Calculated properties

With DFT-PBE, we obtain for orthorhombic Ba2FeNbO6 (barium iron niobate) (space group Amm2) (biaxial ε∥ = -1.6%, (001) plane) a total magnetic moment per atom of 0.4 μB per atom.
With DFT-PBEsol, we obtain for hexagonal AuNiO2 (space group P6_3/mmc) (uniaxial strain ε = +3% along [1-100]) a strain averaged over the two transverse directions of -0.974 %.
Calculations on trigonal GaAlCO (space group P3m1) (uniaxial [0001] strain of +3.6%, laterally clamped) with DFT-PBEsol yield an avg. NN distance rNN of 1.947 Å, a shortest C nearest-neighbour distance of 1.932 Å and a distance from carbon to the furthest atom in its first coordination sphere of 1.950 Å.
Calculations on tetragonal HgSnS2 (space group P4/mmm) with MACE-MPA-0 (machine-learned potential) (remark: without LO-TO splitting) yield a highest-frequency Γ mode without LO–TO splitting of 158 cm⁻¹.
Calculations on orthorhombic BiVO4 (BVO) (space group Cmmm) with DFT-PBEsol yield a lowest ω_opt(Γ) (< 0 if imaginary) of -415.1 cm⁻¹.
Calculations on KScTi2O6 (space group P4/mmm) with DFT-PBE (remark: without LO-TO splitting) yield a highest-frequency Γ mode without LO–TO splitting of 808 cm⁻¹.
With GFN1-xTB (tight binding), we obtain for MoWS4 (space group P-6m2) (+1% biaxial strain in the (0001) plane) (remark: doubtful: it relaxed to a cell whose proportions differ from the given one's by over 8%) a lowest ω_opt(Γ) (< 0 if imaginary) of 22.81 cm⁻¹.
With MACE-MPA-0 (machine-learned potential), we obtain for tetragonal TiIn (space group P4/mmm) a ΔHf of -0.2 eV/atom.
With PET-OMat-S+D3(BJ) (machine-learned potential), we obtain for monoclinic InAl2N3 (space group Cm) (biaxial ε∥ = +0.8%, (100) plane) a volume per atom of 12 Å^3/atom.
With DFT-PBE, we obtain for Ag2AlInTe4 (space group I-4) (+0.8% biaxial strain in the (001) plane) a volume per atom of 33 Å^3/atom.
Calculations on cubic TiNbMo2 (space group Fm-3m) with MACE-MPA-0 (machine-learned potential) yield a bulk modulus B of 182 GPa.
Calculations on orthorhombic CsFeS2 (space group Immm) (biaxial ε∥ = -3%, (001) plane) with SevenNet-0 (machine-learned potential) yield an energy difference ΔE with respect to the unstrained lattice of 6.232 meV atom⁻¹ and a mean in-plane stress σ∥ (positive = tensile) of -1.182 GPa.
With MACE-MPA-0 (machine-learned potential), we obtain for tetragonal GeSi5N8 (space group I-4) (biaxial ε∥ = +2%, (001) plane) a volume per atom of 10 Å^3/atom.
Calculations on Cu2InAlO4 (space group P2/m) (-0.8% biaxial strain in the (001) plane) with MACE-MPA-0 (machine-learned potential) yield a volume per atom of 12 Å^3/atom.
Calculations on tetragonal Rb2PbCdCl6 (space group P4/mmm) (at 3 GPa) with DFT-PBEsol yield an a-axis length of 5.295 Å, a c lattice constant of 10.36 Å, a ρ_calc of 4.020 g/cm3, an avg. NN distance rNN of 2.772 Å, a shortest Cl nearest-neighbour distance of 2.450 Å and a distance from chlorine to the furthest atom in its first coordination sphere of 2.648 Å.
With DFT-PBEsol, we obtain for trigonal Co3Ta2Si4 (space group P-3m1) an electronic density of states near the Fermi level (within about 0.2 eV) of 0.455 states/eV per atom.